{"compound": "gaseous RuCl", "system": "name: ruthenium monochloride", "method": "ωB97M-V//ωB97X-D3(BJ)", "Ru 5s character of the excess-electron orbital in the relaxed anion [%]": 70, "Cl 3p character of the excess-electron orbital in the relaxed anion [%]": 8, "Ru 4d character of the excess-electron orbital in the relaxed anion [%]": 4, "fraction of the relaxed anion's excess-electron orbital outside the occupied free-atom shells [%]": 15, "root-mean-square orbital radius r_rms of the excess electron (relaxed anion) [Å]": 2.2}
{"compound": "gaseous Ru(dmbd)", "system": "name: (2,3-dimethylbutadiene)ruthenium", "method": "ωB97M-V//ωB97X-D3(BJ)", "Ru 5s character of the excess-electron orbital in the relaxed anion [%]": 69, "Ru 4d character of the excess-electron orbital in the relaxed anion [%]": 4, "fraction of the relaxed anion's excess-electron orbital outside the occupied free-atom shells [%]": 20, "root-mean-square orbital radius r_rms of the excess electron (relaxed anion) [Å]": 2.9}